Computed values

Ta migration along the Σ5 (210)[001] symmetric tilt grain boundary in fcc Cu by RPBE (remark: the same calculation in r2SCAN missed its lab check) => activation energy for diffusion along [1-20] (including any defect formation energy) 1.52 eV
non-crystalline Ga2O3, Ga atom (bonded to 5 O; to 4 O without the defect; 3.97 Å from the defect) at an O vacancy with one H 2.5 Å away (charge -1; as H on metal; the missing O was bonded to 3 Ga; the metals nearest to the vacant site are Ga at 1.1 Å, Ga at 1.6 Å, Ga at 2.5 Å, Ga at 3.1 Å and Ga at 3.4 Å) by LAK on r²SCAN geometries (remark: such values missed their lab check; a learned potential made the glass; metals trap two of the electrons) => gallium-71 quadrupolar coupling C_Q 17.8 MHz